Calculated properties

Formula & Symmetry & Functional & Result \\
\hline
hexagonal perovskite BaNiO3 & - & r2SCAN+U & Fröhlich α (holes) 7.01; mean polar LO phonon energy 26 meV \\
CsCuZrSe3 & Cmcm, #63 & r2SCAN+rVV10 and r2SCAN & Fröhlich α (holes) 2.19; E_bind of the hole polaron 42 meV; polaron effective mass mp* (holes) 0.74 m_0; mean polar LO phonon energy 20 meV \\
Au3NbTe4 & P-43m & r2SCAN+rVV10 and r2SCAN & Fröhlich α (holes) 0.173; E_bind of the hole polaron 1.9 meV; polaron effective mass mp* (holes) 0.44 m_0; mean polar LO phonon energy 11 meV \\
Zr3N4 & Pnma & DFT-r2SCAN & Fröhlich α (holes) 1.09; E_bind of the hole polaron 80 meV; polaron effective mass mp* (holes) 0.97 m_0; mean polar LO phonon energy 73 meV \\
BaNpO4(OH)·H2O & P-1, #2 & DFT-r2SCAN & Fröhlich α (holes) 7.41; mean polar LO phonon energy 44 meV \\
La2GeO4(CO3) & P-1, #2 & DFT-r2SCAN & Fröhlich α (holes) 6.70; mean polar LO phonon energy 54 meV \\
ordered BaSe0.75S0.25 & Pmmm, #47 & r2SCAN+rVV10 and r2SCAN & Fröhlich α (holes) 2.81; E_bind of the hole polaron 70 meV; polaron effective mass mp* (holes) 1.4 m_0; mean polar LO phonon energy 24 meV \\
LaIrO3 & Pnma, #62 & DFT-r2SCAN & Fröhlich α (holes) 1.58; E_bind of the hole polaron 64 meV; polaron effective mass mp* (holes) 1.9 m_0; mean polar LO phonon energy 39 meV \\
ZnBeTe2 & Cm, #8 & r2SCAN+rVV10 and r2SCAN & Fröhlich α (holes) 0.386; E_bind of the hole polaron 13 meV; polaron effective mass mp* (holes) 0.35 m_0; mean polar LO phonon energy 34 meV \\
Y5ScN6 & C2/m, #12 & DFT-r2SCAN & Fröhlich α (holes) 0.976; E_bind of the hole polaron 66 meV; polaron effective mass mp* (holes) 0.65 m_0; mean polar LO phonon energy 66 meV \\
CsGaUO2(PO4)2 & P-1, #2 & DFT-r2SCAN & Fröhlich α (holes) 13.5; mean polar LO phonon energy 42 meV \\
SnGe2Si & I-42d & DFT-r2SCAN & Fröhlich α (holes) 0.016; E_bind of the hole polaron 0.30 meV; mean polar LO phonon energy 18 meV \\
ordered Ba0.5Sr0.25Ca0.25Te & P2/m, #10 & r2SCAN+rVV10 and r2SCAN & Fröhlich α (holes) 1.64; E_bind of the hole polaron 34 meV; polaron effective mass mp* (holes) 0.66 m_0; mean polar LO phonon energy 20 meV \\
defect chalcopyrite CdGa2Te4 & I-4, #82 & r2SCAN+rVV10 and r2SCAN & Fröhlich α (holes) 0.472; E_bind of the hole polaron 10 meV; polaron effective mass mp* (holes) 0.49 m_0; mean polar LO phonon energy 21 meV \\
Cu2CdSiTe2S2 & Fmm2, #42 & DFT-r2SCAN & Fröhlich α (holes) 0.660; E_bind of the hole polaron 16 meV; polaron effective mass mp* (holes) 0.65 m_0; mean polar LO phonon energy 24 meV \\
Rb3TiF7 & P4/mbm & DFT-r2SCAN & Fröhlich α (holes) 23.4; mean polar LO phonon energy 30 meV \\